First-principles data

| formula | method | remark | result |
|---|---|---|---|
| GaSe(0001) [P6_3/mmc]/rhombohedral RbHoSe2(0001) | r²SCAN+rVV10 | - | work of separation per unit area 0.19 J/m2; shortest nearest-neighbor distance across the interface 3.47 Å; potential step due to the interface dipole 1.92 eV |
| cubic RbAu(110)/tetragonal InGaSb2(100) [zincblende (110)] | r²SCAN+rVV10 | - | work of separation per unit area 0.62 J/m2; shortest nearest-neighbor distance across the interface 2.49 Å; potential step due to the interface dipole -2.27 eV |
| Pnma SrIn2O4(001) on R-3m AgInO2(01-12) | r²SCAN+rVV10 | - | work of separation per unit area 1.26 J/m2; shortest nearest-neighbor distance across the interface 2.07 Å; potential step due to the interface dipole -0.24 eV |
| α-Ti3SiC2(0001)/InSe(0001) [P6_3/mmc] | r²SCAN+rVV10 | this method failed a lab check: work of separation | work of separation per unit area 2.55 J/m2 |
| Ba(110) on VB(111) (CrB structure) | r²SCAN+rVV10 | - | interface separation energy 2.09 J/m2; work of adhesion (limited to the metal's work of cohesion) 0.80 J/m2; contact angle (CA) 0 degrees; interface distance d_int 2.25 Å |
| orthorhombic Ca2SnO4(101)/cubic GaP(110) | r²SCAN+rVV10 | - | work of separation per unit area 1.02 J/m2; shortest nearest-neighbor distance across the interface 1.89 Å; potential step due to the interface dipole -1.57 eV |
| cubic ZnSe(110)/cubic AlAs(110) | r²SCAN+rVV10 | - | work of separation per unit interface area 1.53 J/m2; distance between the closest film and substrate atoms 2.40 Å; interface dipole barrier -0.11 eV |
| Ir(111) in contact with MgF2(100) (rutile type) | r²SCAN+rVV10 | this method failed a lab check: a work of adhesion's change between two substrates | interface separation energy 0.35 J/m2; work of adhesion (limited to the metal's work of cohesion) 0.35 J/m2; contact angle (CA) 152 degrees |
| Pnma SrRuO3(010) on Fdd2 Sr3P4(110) | r²SCAN+rVV10 | this method failed a lab check: work of separation | work of separation per unit area 2.59 J/m2 |
| cubic GeTe(111)/InSe(0001) [P6_3/mmc] | r²SCAN+rVV10 | - | work of separation per unit area 0.34 J/m2; shortest nearest-neighbor distance across the interface 3.32 Å; potential step due to the interface dipole -0.07 eV |
| In(101) in contact with ZrSi2(001) (C49 type) | r²SCAN+rVV10 | - | interface separation energy 1.41 J/m2; work of adhesion (limited to the metal's work of cohesion) 1.03 J/m2; contact angle (CA) 0 degrees; interface distance d_int 2.09 Å |
| tetragonal MoO2(101)/tetragonal MgF2(110) | r²SCAN+rVV10 | this method failed a lab check: work of separation | work of separation per unit area 1.08 J/m2 |